First-principles data

Q: What does GGA-PBEsol give for tetragonal ScB2AlN4 (P-42m) (remark: doubtful: it includes the strain energy of another functional's geometry)?
A: The formation energy per atom is -0.9 eV atom⁻¹.

Task: estimate the GGA-PBEsol result for tetragonal YbSnWO6 (P4mm).
Answer: formation energy per atom -2.4 eV atom⁻¹

Q: What does GGA-PBE give for tetragonal NdPd2As2 (I4/mmm)?
A: The formation energy per atom is -0.9 eV atom⁻¹.

Q: What does r²SCAN give for orthorhombic K2TiTeO6 (Amm2)?
A: The formation energy per atom is -2.0 eV atom⁻¹.